Computed values

Task: estimate the HSE06 result for gamma-CuI (F-43m) (started as Pc).
Answer: computed band gap E_g 2.70 eV
In the lab, it shows a band gap of 3.0 eV (approximate).